DFT results

[HSE06] NaCu2AuCl8 in P2/m: computed least direct gap = 2.60 eV, computed band gap with spin-orbit coupling = 2.50 eV
[HSE06] Ba5Sb2AsO in Cmc21: computed least direct gap = 0.67 eV